Simulation summary

zircon-type ZrSiO4, boron incorporated on the zirconium sublattice by r2SCAN with HSE06 band edges + a polaron self-interaction correction (remark: the host's gap may be too narrow; the carriers probably lie mostly on the host's atoms; this method missed its lab check) => transition level above valence band (0/-1) 1.75 eV, transition level below conduction band (0/-1) 4.70 eV
a-La2O3/a-HfO2 interface with a nearby oxygen vacancy, 3-coordinated site (all Hf) in amorphous HfO2, 3.2 Å away from interface 2 by HSE06 hybrid DFT (remark: one site in one model) => net spin moment (charge state -2) 0.00 μB, shortest distance across the vacancy, Hf-Hf (charge state -2) 3.17 Å
step in which adsorbed HCOOH and adsorbed Br react to give adsorbed HCOO and adsorbed HBr on Mo(111) by rev-vdW-DF2 (remark: not checked against measurements) => reaction energy (each species adsorbed separately) 1.43 eV
NbB2 (P6/mmm), Cl trapped at a vacancy of Nb, Cl next to 10 B and 2 Nb by r2SCAN meta-GGA (remark: the real crystal is probably full of vacancies, unlike this ideal one) => vibrational energy ħω of Cl in the fixed host (lowest of three modes) 33 meV, vibrational energy ħω of Cl in the fixed host (middle of three modes) 33 meV, vibrational energy ħω of Cl in the fixed host (highest of three modes) 36 meV